{"compound": "interstitial Ni in amorphous HfAl2O5", "system": "+3 charge state, Fermi level at the middle of the gap, averaged over supercells using the most stable site in each", "method": "r²SCAN+rVV10 on r²SCAN geometries", "remark": "not checked against measurements; a learned potential made the glass; the glass settled further in some cells", "dissolution energy relative to bulk Ni [eV]": 2.84, "solution energy relative to an isolated Ni atom [eV]": -2.01}
{"compound": "alpha-quartz SiO2", "space_group": "P3221", "system": "Ge on Si's site next to Zr on Si's site, net spin 0 μB at charge 0 and 1 μB at charge -1", "method": "r²SCAN + one-dimensional multiphonon theory with HSE06 coupling", "remark": "the same atoms are lower as another defect; the pair isn't bound at some charges; one vibration describes it poorly; other routes probably dominate; such values missed their lab check badly, and real capture can be far faster", "direct multiphonon hole capture cross-section at room temperature, charge state -1 [cm²]": 1.4e-24}
{"compound": "W(110) (clean surface)", "system": "Si atom (bonded to C and 3 Cl) of intact adsorbed Si(nPr)Cl3, at a coverage of 0.88/nm²", "method": "PBEsol ΔSCF on r²SCAN+rVV10 geometries", "remark": "its lab check passed, but had no case like this; at best metastable, as a reacted form is lower", "Si 2p3/2 BE (vs. EF, one-point calibration to experiment) [eV]": 102.57}
{"compound": "substitutional F on the O site in amorphous Ga-Zn-O (Ga:Zn = 5:1)", "system": "site: O, original bonds: O–Ga 1.81 Å, O–Ga 1.87 Å, O–Ga 1.96 Å", "method": "r2SCAN meta-GGA", "remark": "a learned potential made the glass; not checked against measurements; one site in one model", "Fermi level, counted upwards from the conduction band minimum, at which the ion takes two electrons and parts into a neutral O vacancy and a distant ion (charge +1) [eV]": 0.08}
{"compound": "TiN(100) slab, initially bare, with S surface coverage of 11.2 atoms per square nanometre", "system": "0.71 nm^2 surface supercell", "method": "r²SCAN+rVV10", "remark": "a rebuilt layer, which a real surface needn't reach", "mean Bader charge before modification of surface Ti bonded to 3 S of the added atoms [e]": 1.84, "mean atoms-in-molecules (AIM) Bader charge after the modification for surface Ti having 3 added S in its coordination shell [e]": 1.92, "dbb(Ti–N), mean over intact back bonds, before modification, surface Ti bonded to 3 added S [Å]": 2.118, "average backbond length to N after the modification for surface Ti bound to 3 of the added S (intact backbonds only) [Å]": 2.093}
{"compound": "cubic yttrium oxide", "space_group": "Ia-3", "system": "yttrium-site aluminum paired with oxygen-site nitrogen, charge +2, spin 1/2, on the Y site with 6 O at a mean 2.28 Å, about C1 symmetry, nucleus: O with 1 N at 1.39 Å and 3 Y at 2.27 to 2.54 Å, 1.39 Å from the atom with the most spin", "method": "DD-PBE0 on HSE06 geometries", "isotropic ¹⁷O hyperfine constant A_iso [MHz]": -18.7, "electron–nuclear dipolar coupling constant T for ¹⁷O (A∥ = A_iso + 2T) [MHz]": -32.3, "nuclear quadrupole coupling constant of ¹⁷O [MHz]": -11.5, "integrated spin magnetization in the atom's Voronoi volume [electrons]": 0.174}
{"compound": "aluminum (111) (clean starting surface, added fluorine coverage 4.8 nm⁻²)", "system": "recoil ejection of AlF from the surface, recoil of 5.486 eV along the outward normal given to the entire AlF group with the ligands it shares with neighbours, 8 Al–Al and 1 F–Al surface bonds, Al 4.36 Å beneath the top atom, cell area 0.83 nm², 0 K, one trajectory", "method": "r²SCAN molecular dynamics", "attractive force drawing AlF back to the surface after 12.57 fs [eV/Å]": 2.61, "attractive force drawing AlF back to the surface after 25 fs [eV/Å]": 3.29, "attractive force drawing AlF back to the surface after 38.59 fs [eV/Å]": 2.20, "attractive force drawing AlF back to the surface after 59.81 fs [eV/Å]": 1.06, "attractive force drawing AlF back to the surface after 88.81 fs [eV/Å]": 0.45, "attractive force drawing AlF back to the surface after 118.23 fs [eV/Å]": 0.16}
{"compound": "fluorinated α-Al2O3(0001), with 10.2 F per nm²", "system": "reaction Al(CF3COO)2* + F* + CF3COOH(g) → Al(CF3COO)3* + HF(g) at a top Al atom (originally bonded to 3 F and 3 O), in a rebuilt form of the surface, 1.37 nm² cell", "method": "rev-vdW-DF2//r²SCAN+rVV10", "remark": "not checked against measurements; a state may be metastable; the surface has many rebuilt forms, and lower ones may exist", "energy of reaction for ligand uptake [eV]": 0.26}
{"compound": "bare Ni(111)", "system": "ordered monolayer of the alcohol C4H10O (R-OH → RO* + ½ H2, R = butyl), 3.85 molecules per nm², 1 per cell", "method": "r²SCAN+rVV10 on rev-vdW-DF2 geometries", "remark": "not checked against measurements; uncertain by about 0.2 μB", "coating-induced spin moment change of the ferromagnetic slab [μB per molecule]": -0.2}
{"compound": "InP (indium phosphide)", "space_group": "F-43m", "system": "substitutional Mn on the In site at the P-core undissociated 60° dislocation, Burgers vector 1/2⟨110⟩, line along ⟨110⟩, glide plane (111), core structure: glide set, with a 5/7 ring and a single period, one defect per 16.7 Å of line", "method": "dielectric-dependent r²SCAN hybrid on r²SCAN geometries", "remark": "the same calculation in r2SCAN missed its lab check in Si; the core shifts or is rebuilt, so it depends on the defects' spacing; includes the potential of a charged line, which depends on the cell", "dislocation binding energy (positive = attractive), EF at 63% of the gap above the VBM, charge +2 at the core and -1 in the bulk [eV]": 0.02}
{"compound": "β-Si3N4(0001) surface with 6.0 NH2 and 6.0 NH groups per nm²", "system": "C atom (bonded to 3 H and O; one of 4 alike) of intact adsorbed Ti(OMe)4, at a coverage of 0.67/nm²", "method": "PBEsol ΔSCF on r²SCAN+rVV10 geometries", "remark": "not checked against measurements", "core-level C 1s binding-energy shift (relative to C bonded to 3 H and O in gaseous Ti(OMe)4) [eV]": -1.31}
{"compound": "a-In–Ga–Zn–O with cation ratio In:Ga:Zn = 1:1:4", "system": "O atom (bonded to 1 In and 3 Zn; 3.00 Å from the defect) at an O vacancy with one H 3.8 Å away (charge -1; as H on metal; the missing O was bonded to 1 In, 1 Ga and 2 Zn; the metals nearest to the vacant site are Zn at 1.6 Å, In at 1.6 Å, Zn at 2.1 Å, Zn at 2.4 Å and Ga at 2.9 Å)", "method": "HSE06 on r²SCAN geometries", "remark": "such values missed their lab check; a learned potential made the glass; it may ionize in a larger cell; metals trap two of the electrons, and in HSE06 such forms are almost never as stable as charge +1", "electric quadrupole coupling constant C_Q of the O-17 nucleus [MHz]": -1.07}